DFT results

1. rhombohedral Mg3Al4 (R-3m): r2SCAN energy width ΔE of the hyperbolic window 0.00 eV, ⟨ε2^inter⟩ (800–2500 nm) 59
2. hexagonal Sc2CrCo3 (P63/mmc): r2SCAN average QTAIM charge of Sc 1.44 e, average QTAIM charge of Cr -0.05 e, average QTAIM charge of Co -0.94 e
3. cubic Y6Pd13Al4 (Im-3m): r2SCAN partial DOS of Y 4d states at EF per eV and Y atom 0.51, partial DOS of Pd 4d states at EF per eV and Pd atom 0.12, partial DOS of Al 3p states at EF per eV and Al atom 0.47
4. LaNiIn2 (Cmcm): r2SCAN energy width ΔE of the hyperbolic window 0.00 eV, ⟨ε2^inter⟩ (800–2500 nm) 33
5. NaAgRhCl6 (P-31c): r2SCAN D(EF) 0.51 per eV per atom
6. Y2Se3 (C2/m): r2SCAN+rVV10 effective mass of holes along c* 0.42 m_0, mh* (∥ a) 1.1 m_0, hole effective mass along b 1.2 m_0
7. C12H16N2O4Se (C2): r2SCAN+rVV10 formation energy per atom -0.2 eV/atom
8. hexagonal ZrIr3B2 (P6/mmm): r2SCAN interband contribution to ε2 at 0.5 eV 53, interband contribution to ε2 at 0.75 eV 29, interband contribution to ε2 at 1 eV 19, interband contribution to ε2 at 1.25 eV 24, interband contribution to ε2 at 1.5 eV 17, interband contribution to ε2 at 2 eV 19